Simulation summary

With r²SCAN, we obtain for Mg2HgF6 [P-31m] an enthalpy of formation of -3.06 eV/atom. Calculations on Li2WO4 [Fd-3m] with PBE yield an enthalpy of formation of -2.25 eV/atom. In experiments on Li2WO4 (hexagonal, R-3), the formation enthalpy is -1603.7 kJ/mol (298 K). Calculations on Ba2YF7 [Immm] with r²SCAN yield an enthalpy of formation of -4.29 eV/atom. With r²SCAN, we obtain for KBiTi2O6 [Pmm2] an enthalpy of formation of -2.68 eV/atom. With r²SCAN, we obtain for Ti3NiSi8 [Amm2] an enthalpy of formation of -0.46 eV/atom. With r²SCAN, we obtain for ScAuSi [F-43m] an enthalpy of formation of -0.74 eV/atom. Calculations on TbNiAl2 [Cmcm] with r²SCAN yield an enthalpy of formation of -0.68 eV/atom. Calculations on NaBiTeSe [P3m1] (without spin polarization) with r2SCAN+rVV10 yield an enthalpy of formation of -0.73 eV/atom. With HSE06+D3, we obtain for CuHgSeBr [Pmma] an enthalpy of formation of -0.36 eV/atom. Calculations on EuNi5 [P6/mmm] with PBE yield an enthalpy of formation of -0.17 eV/atom. With PBE, we obtain for MgMoO4 [C2/m] an enthalpy of formation of -2.33 eV/atom. Experimentally, MgMoO4 (monoclinic, C2/m) has a formation enthalpy of -1400.4 kJ/mol (298 K). With r2SCAN+rVV10, we obtain for MnAs2S4 [Ibam] an enthalpy of formation of -0.36 eV/atom.